Calculated properties

indium niobium oxide InNbO4 (Pnc2), (001) in-plane biaxial strain of +1.2%
functional: DD-r2SCANH
theoretical min. direct gap: 5.517 eV

GaAsO4 (Cmmm), on the lattice of AlAsO4
functional: DFT-HSE06
theoretical min. direct gap: 3.563 eV

Cd2SnGeN4 (I-4), on the lattice of Zn2SnGeN4
functional: DFT-HSE06
theoretical min. direct gap: 1.879 eV

calcium magnesium sulfide CaMgS2 (P4/mmm), (001)-plane biaxial strain: +3.6%, cell clamped out of plane
functional: DFT-HSE06
theoretical min. direct gap: 2.905 eV
energy relative to the unstrained structure: 24.40 meV per atom
mean biaxial stress (tension positive): 4.862 GPa

barium calcium selenide BaCa3Se4 (P4/mmm), pressure: 4 GPa
functional: DFT-HSE06
theoretical min. direct gap: 2.671 eV

Cd4ZnSTe4 (R3m)
functional: DFT (LDA)
theoretical min. direct gap: 0.249 eV

MgLa2SiO6 (I4/m), (001) in-plane biaxial strain of -1.2%
functional: DFT-HSE06
theoretical min. direct gap: 5.012 eV
energy relative to the unstrained structure: 3.883 meV per atom
mean biaxial stress (tension positive): -4.579 GPa

Ca5TeSe4 (Immm), pressure: 0.5 GPa
functional: TPSSh
theoretical min. direct gap: 2.583 eV

MgCd2O3 (P-3m1)
functional: AK13
theoretical min. direct gap: 1.716 eV

CsKH2I4 (I422)
functional: DD-RSH-CAM
theoretical min. direct gap: 5.966 eV

RbSnInBr4Cl2 (C2), -0.8% biaxial strain in the (001) plane
functional: r2SCANh
theoretical min. direct gap: 3.376 eV

magnesium cadmium oxide MgCdO2 (I-42d)
functional: r2SCAN50
theoretical min. direct gap: 5.742 eV